DFT results

A neutral missing niobium atom in NbVC (space group P3m1) (calculated in a cell of 27 atoms) was studied in DFT (PBEsol), where its DOS within ~0.4 eV of EF equals 0.646 states/eV per atom.